Computed values

GGA-PBEsol run on ordered Ga0.5Al0.5P (P-4m2) finished: volume = 20.3 Å³/atom